Ir$_{6}$HfSc$_{5}$ (Immm); r²SCAN (remark: elastically unstable); single-crystal elastic constant C44 85.2 GPa; single-crystal elastic constant C55 -52.4 GPa; single-crystal elastic constant C66 84.7 GPa
Ta$_{7}$BiO$_{19}$ (P-6c2); r2SCAN shifted to the HSE06 gap; energy at which direct absorption first reaches 1 per micrometre 4.54 eV; theoretical blueshift of the absorption onset from the bandgap 0.08 eV; energy at which direct absorption first reaches 10 per micrometre 4.75 eV; direct absorption coefficient at 589 nm 0.00 per μm; ideal PCE at 0.5 μm absorber thickness (direct transitions only) 0.0 %
Zn$_{8}$Au$_{3}$Ca$_{3}$ (Immm); r²SCAN; mean Bader atomic volume of calcium 13.8 Å³; mean Bader atomic volume of gold 24.8 Å³; mean Bader atomic volume of zinc 18.2 Å³
UTlCsCl$_{6}$ (P-31c); HSE; theoretical bandgap energy 3.18 eV
ZnAuNi (I4mm); r²SCAN; nearest-neighbour Ni–Zn distance 2.47 angstrom; nearest-neighbour Ni–Au distance 2.69 angstrom
PdBaRbF$_{6}$ (Imma); r2SCAN shifted to the HSE06 gap; energy at which direct absorption first reaches 1 per micrometre 3.27 eV; theoretical blueshift of the absorption onset from the bandgap 0.02 eV; energy at which direct absorption first reaches 10 per micrometre 3.27 eV; direct absorption coefficient at 589 nm 0.00 per μm; ideal PCE at 0.5 μm absorber thickness (direct transitions only) 2.4 %
PtRu$_{2}$Y$_{3}$ (P4/mmm); r²SCAN; product of resistivity and electron mean free path along the least favourable axis 18.7 ×10⁻¹⁶ Ω m²
Sn$_{2}$Au$_{3}$La (Immm); r²SCAN; hyperbolic bandwidth 0.00 eV; average interband contribution to Im(ε) in the 800–2500 nm range 48
Hf2RuAl3 (R-3m); r²SCAN; DOS at the Fermi level (SOC included) 0.74 per eV per atom; cohesive energy per atom with spin-orbit coupling (SOC) 5.46 eV/atom
K2TeBr2Cl4 (I4/m); HSE; theoretical smallest valence-to-conduction band separation at the same k-point 3.34 eV; theoretical SOC-corrected band gap 2.84 eV; theoretical smallest direct gap including spin–orbit coupling (SOC) 3.22 eV
Ti3SiN (Cmcm); r²SCAN; bulk modulus B$_{0}$ 189 GPa
TiBr$_{3}$ (P-1); r2SCAN+U+rVV10; CBM effective mass 4.30 mₑ
Ca5LaPt6 (Cmmm); r²SCAN; mean Bader effective charge Q$_{B}$ of Ca 1.38 e; mean Bader effective charge Q$_{B}$ of La 1.53 e; mean Bader effective charge Q$_{B}$ of Pt -1.40 e
Co$_{5}$CuSe$_{8}$ (F-43m); r²SCAN; copper 3d occupation number per atom 9.7; barycentre of the filled part of the Cu 3d band referenced to the Fermi energy -2.61 eV; cobalt 3d occupation number per atom 7.7; barycentre of the filled part of the Co 3d band referenced to the Fermi energy -1.87 eV; selenium 4p occupation number per atom 4.5; barycentre of the filled part of the Se 4p band referenced to the Fermi energy -3.77 eV
Al$_{2}$In$_{3}$Sr$_{3}$ (Cmcm); r²SCAN; elastic shear modulus 28.2 GPa; Young's modulus 68.4 GPa; Poisson ratio 0.21; crystallographic density D$_{x}$ 4.66 g/cc; bulk modulus (K) 39.5 GPa; universal anisotropy factor A$_{U}$ 0.12
monoclinic BaBiO3 (C2/m); r²SCAN; band gap pressure coefficient 1.9 meV/GPa; theoretical volumetric deformation potential of the energy gap -0.22 eV; theoretical direct-gap volume deformation potential a$_{V}$ -1.30 eV; bulk modulus (K) 118 GPa [expt.: bulk modulus 157 GPa (high-pressure X-ray diffraction)]
Ga$_{2}$AuLa (Cmcm); r²SCAN; product of resistivity and electron mean free path along the least favourable axis 31.8 ×10⁻¹⁶ Ω m²
Rh$_{3}$Ca$_{4}$C$_{5}$ (C2/m); r²SCAN; volume 16.9 A^3/atom
Cu$_{2}$Pd$_{3}$B (Cmmm); r²SCAN; optical absorption per unit volume of a small spherical particle in water between 400 and 700 nm 22 μm²/μm³; optical absorption per unit volume of a small spherical particle in water between 700 and 1350 nm 5.5 μm²/μm³
ordered LaGa$_{0.5}$Al$_{2.5}$ (Amm2); r²SCAN; single-crystal elastic constant C44 27.3 GPa; single-crystal elastic constant C55 68.1 GPa; single-crystal elastic constant C66 60.0 GPa
ZnO (I4/m); r²SCAN; energy above hull (E$_{hull}$) 116 meV atom⁻¹; E$_{coh}$ 3.68 eV/atom; crystallographic density D$_{x}$ 4.82 g/cc [expt.: ZnO (P63mc): cohesive energy 174 kcal/mol; ZnO (zincite, P63mc): density 5.68 g/cm³ (from specific gravity)]
ZnRu$_{4}$Nb$_{3}$ (I4/mmm); r²SCAN; magnitude of the Zn quadrupole coupling constant 0.396 MHz; frequency of the uppermost Zn NQR line 0.119 MHz
SnZn$_{2}$Rh$_{4}$Co (P4/mmm); r²SCAN; product of resistivity and electron mean free path along the least favourable axis 26.5 ×10⁻¹⁶ Ω m²; transport spin polarization P$_{t}$ 47 %
PdY$_{8}$Ge$_{3}$Te$_{4}$ (R-3m); r2SCAN+rVV10; optical absorption per unit volume of a small spherical particle in water between 400 and 700 nm 14 μm²/μm³; optical absorption per unit volume of a small spherical particle in water between 700 and 1350 nm 6.2 μm²/μm³
NbNa$_{2}$RbO$_{4}$ (I-42m); HSE; theoretical bandgap energy 5.74 eV
Tl2Rh2USe6 (C2/m, monoclinic); r2SCAN+rVV10; volume 25.4 A^3/atom
CoFeSi (P6$_{3}$/mmc); r²SCAN; saturation magnetization 1.14 T; spin polarization at the Fermi level -46 %
MoAlInO$_{6}$ (P4$_{2}$nm); r²SCAN; r2SCAN gap without SOC 1.53 eV
Zn$_{3}$Cu (P6$_{3}$/mmc); r²SCAN; mean Bader atomic volume of copper 13.2 Å³; mean Bader atomic volume of zinc 13.1 Å³
CrGaMgO$_{4}$ (P4$_{1}$22); HSE; theoretical bandgap energy 4.78 eV
Pu$_{3}$FeBa$_{4}$O$_{12}$ (P-1); r2SCAN+U; net magnetic moment μ 0.70 Bohr magnetons per atom
MnHf$_{6}$Te$_{2}$ (P-62m); r²SCAN; volume 20.6 A^3/atom